{"compound": "near-interface Ge dangling-bond defect backed by one Ge and two Si at SiO2 on relaxed Si0.5Ge0.5(001)", "system": "0.5 Å into the Si0.5Ge0.5 from interface 2, total charge 0, reaction: Ge• + H2 → Ge-H + H", "method": "HISS + transition-state theory with a kT/h prefactor", "remark": "one path at one site in one model; the released atom ends up bonded, not free; the reactants have a lower arrangement; the same calculation in HSE06 missed its lab check", "log10 of the forward rate constant (s⁻¹) from the ZPE-corrected barrier at 125 °C": 8.4, "log10 of the forward rate constant (s⁻¹) from the ZPE-corrected barrier at 400 °C": 10.5}
{"compound": "amorphous phase of In-Ga-Zn-O with 5:1:3 cation stoichiometry", "system": "Zn atom (bonded to 4 O at 1.90 to 1.99 Å), defect-free, quenched sample 1", "method": "HSE06 on r²SCAN geometries", "remark": "such values missed their lab check; a learned potential made the glass", "C_Q(⁶⁷Zn) [MHz]": -16.1}
{"compound": "reaction of the silicon oxynitride model cluster Si(OSiH3)2(NH2)-NHSiH3 with HF and H3O⁺ in water to break the Si–N bond", "system": "3 further explicit waters, etchant at 1 mol/L, its parts already together, associative path", "method": "LC-ωPBE-D3(BJ)/SMD//B3LYP-D4", "remark": "this method missed its lab check; probably overstates the barrier, as another protonated group would leave first; another path, with a much lower barrier, may be taken instead; ωB97M-V's Si-N barriers are far below those from measured etch rates", "Δ‡G at 25 °C (greatest increase from the reactants or any preceding local minimum) [kJ/mol]": 36.6, "log10 of the Eyring rate constant per bond (s⁻¹) at 25 °C and 1 M preassociated etchant": 6.4}
{"compound": "ZrO2 (polar orthorhombic, Pca2_1) co-doped with La on 3.12% and Gd on 3.12% of cation sites, with charge-compensating vacancies on 1.56% of the O sublattice", "system": "stress-free, one quasi-random Zr30LaGdO63 cell", "method": "PBEsol", "remark": "not checked against measurements", "arithmetic mean of the Voigt and Reuss bulk moduli [GPa]": 195, "VRH shear modulus [GPa]": 95}
{"compound": "amorphous Ga-Zn-O with Ga:Zn = 1:1", "system": "O vacancy (charge +1; the missing O was bonded to 3 Ga; nearest metals Ga at 1.6 Å, Ga at 1.9 Å, Ga at 2.7 Å, Zn at 3.2 Å and Zn at 3.2 Å)", "method": "r²SCAN", "remark": "not checked against measurements; a learned potential made the glass; this form is never the stable one in HSE06", "rms EPR linewidth ΔB_rms (whole pattern, In, Ga and H hyperfine structure) [mT]": 47.2, "standard deviation of the complete electron paramagnetic resonance line shape from hyperfine coupling to all indium, gallium and hydrogen nuclei but the single largest contributor [mT]": 27.8, "spin PR (fraction of the ~160-atom supercell)": 0.048}
{"compound": "FE Hf0.5Zr0.5O2(001) (Pca2_1) between (001)-oriented tungsten plates with no voltage across them", "system": "8 cation planes thick, ordered alloy, bcc W strained to fit the film, abrupt single-domain model, polarization counted from cubic fluorite", "method": "RPBE on r²SCAN+rVV10 geometries", "remark": "the same calculation in r2SCAN+rVV10 missed its lab check; the electrode is strained by up to 5.2%; includes any change in the interface's bonding", "switching-induced shift of the electron injection barrier (P away from minus toward the electrode) [eV]": -0.20}
{"compound": "gas-phase reaction SeI2 + NH3 → SeI(NH2) + HI", "method": "transition-state theory on ωB97M(2)//PBE0-D3(BJ)", "remark": "not checked against measurements; the barrier from the reactants' complex may be much higher", "log10 k_eff (s⁻¹) per molecule at 100 Pa co-reactant pressure and 200 °C": -5.2, "log10 k_eff (s⁻¹) per molecule at 100 Pa co-reactant pressure and 300 °C": -3.9, "log10 k_eff (s⁻¹) per molecule at 100 Pa co-reactant pressure and 400 °C": -3.0}
{"compound": "gaseous B(OH2)", "system": "name: aquaboron", "method": "ωB97M-V//ωB97X-D3(BJ)", "B 2s AO contribution to the excess-electron MO (fragmented anion) [%]": 62, "B 2p AO contribution to the excess-electron MO (fragmented anion) [%]": 25, "O 2p AO contribution to the excess-electron MO (fragmented anion) [%]": 5, "fraction of the fragmented anion's excess-electron orbital lying outside the occupied free-atom shells [%]": 8, "spatial extent (rms radius) of the excess-electron orbital in the fragmented anion [angstrom]": 1.4}
{"compound": "gaseous WI5", "system": "name: tungsten pentaiodide", "method": "binary-encounter-Bethe (BEB) theory on Hartree-Fock orbitals with an ωB97M-V threshold", "remark": "not checked against measurements; its ionization threshold is unsure; Hartree-Fock's electronic state may differ from DFT's", "electron-impact TICS at 10 eV [Å²]": 0.579, "electron-impact TICS at 12 eV [Å²]": 3.19, "electron-impact TICS at 15 eV [Å²]": 8.66, "electron-impact TICS at 20 eV [Å²]": 16.5, "electron-impact TICS at 30 eV [Å²]": 24.8, "electron-impact TICS at 50 eV [Å²]": 29.5}
{"compound": "gaseous ethylenediamine", "system": "C atom (bonded to 2 H, N and C; one of 2 alike), isolated molecule", "method": "HSE06 ΔSCF on r²SCAN+rVV10 geometries", "E_B(C 1s) (E_vac = 0, calibrated to one experimental line) [eV]": 291.33, "XPS chemical shift of C 1s vs. C bonded to 4 H in CH4(g) [eV]": 0.49}
{"compound": "the aqueous cleavage of the Si-O bond of SiF-O at a corner of the cage Si4O6, whose other corners bear H (a cluster model of SiO2) by acid hydrolysis with H3O⁺", "system": "3 further explicit waters, etchant at 1 mol/L, associative path", "method": "ωB97M-V/C-PCM//B3LYP-D4", "remark": "this method missed its lab check; the change with temperature is unreliable; probably too high, as the hydronium must stay beside the bond", "base-10 logarithm of the per-bond Eyring rate in s⁻¹ at 80 °C and an etchant concentration of 1 mol L⁻¹": 0.5, "base-10 logarithm of the per-bond Eyring rate in s⁻¹ at 160 °C and an etchant concentration of 1 mol L⁻¹": 0.9}
{"compound": "interstitial H in amorphous InGaZnO4 of low density (5.24 g/cm³)", "method": "HSE06", "remark": "a learned potential made the glass; probably too shallow; leaves out levels buried in the valence band", "σ(occupied KS H level) over sites, q = -1 [eV]": 0.22}